Si2CN4 (Aea2), interstitial Ta; HSE06 (remark: a lower state may be missing; spin-orbit coupling matters here, and is left out; less sure for a partly filled d or f shell; a charge may not be stable; the host's gap may be too narrow; this method missed its lab check); transition level above valence band (+1/0): 2.59 eV; transition level below conduction band (+1/0): 3.19 eV; transition level above valence band (0/-1): 2.78 eV; transition level below conduction band (0/-1): 3.00 eV
sphalerite SeZn, strontium atom occupying a zinc lattice site; DD-RSH-CAM (remark: not converged with the cell's size); transition level above valence band (+1/0): 0.55 eV; transition level below conduction band (+1/0): 2.53 eV
zircon (O4SiZr), fluorine atom occupying an oxygen lattice site complexed with a zirconium-site vacancy, global-minimum configuration found for each charge state; r2SCAN (remark: not checked against measurements); transition level above valence band (-1/-3): 0.97 eV; pressure coefficient of the transition level's height above the valence band (-1/-3): 16 meV/GPa; pressure coefficient of the transition level's depth below the conduction band (-1/-3): 12 meV/GPa
zinc-blende AsGa, tungsten in an interstitial position, μ_tot(q = +2) = 2 μB, μ_tot(q = +1) = 1 μB; HISS (remark: this method missed its lab check); transition level above valence band (+2/+1): 0.66 eV; transition level below conduction band (+2/+1): 1.06 eV
HfZrO4 (Pc), vacancy of O next to a vacancy of Zr, on the O site with 1 Hf + 2 Zr neighbours at a mean 2.11 Å, net spin 1 μB at charge -1 and 0 μB at charge -2; HISS (remark: one charge is never the lowest (negative U); this method missed its lab check); transition level above valence band (-1/-2): 1.93 eV; transition level below conduction band (-1/-2): 4.57 eV
zinc-blende ZnS (F-43m), interstitial O; G0W0 from r2SCAN + r2SCAN relaxation energies (remark: a lower state may be missing; the host's gap may be too narrow; not converged with the cell's size; not checked against measurements); transition level above valence band (+1/0): 0.33 eV
GaInO4Zn (No. 10), aluminum atom occupying a gallium lattice site complexed with a zinc-site vacancy, cation-ordered structure, total magnetic moment 0 μB for q = 0 and 1 μB for q = -1, metastable configuration at q = 0; HISS (remark: one charge is never the lowest (negative U); may be a broken-symmetry spin state; this method missed its lab check); transition level above valence band (0/-1): 1.34 eV; transition level below conduction band (0/-1): 2.70 eV
CuAu-ordered AlAs2Ga, rhenium atom occupying a gallium lattice site, alloy with an ordered atomic arrangement; r2SCAN with HSE06 band edges (remark: spin-orbit coupling matters here, and is left out; less sure for a partly filled d or f shell; a charge may not be stable); transition level above valence band (+2/+1): 0.13 eV; transition level below conduction band (+2/+1): 1.72 eV; transition level above valence band (0/-1): 1.76 eV; transition level below conduction band (0/-1): 0.09 eV
rhombohedral LiNbO3 (No. 161), bismuth atom occupying a niobium lattice site; DD-RSH-CAM (remark: spin-orbit coupling matters here, and is left out; the carriers may be the host's own; a charge may not be stable); transition level above valence band (+4/0): 1.91 eV; transition level below conduction band (+4/0): 4.28 eV
W substituting for Hf next to a S vacancy in free-standing monolayer 1T-HfS2; dielectric-dependent range-separated hybrid r2SCAN (remark: such values missed their lab check); transition level above valence band (0/-1): 2.55 eV; transition level below conduction band (0/-1): 0.51 eV; transition level relative to the vacuum level (0/-1): -4.95 eV
trigonal FOY, chromium in an interstitial position; HSE06 (remark: a lower state may be missing; less sure for a partly filled d or f shell; the carriers may be the host's own; a charge may not be stable; the host's gap may be too narrow; this method missed its lab check); transition level above valence band (+4/+3): 0.43 eV; transition level below conduction band (+4/+3): 6.21 eV
MgSe4Zn3 (No. 215), iodine atom occupying a selenium lattice site, alloy with an ordered atomic arrangement; HSE06 + a hydrogenic model with r2SCAN's band mass (remark: the host's gap may be too narrow; this method missed its lab check); transition level above valence band (+1/0): 2.61 eV; transition level below conduction band (+1/0): 0.03 eV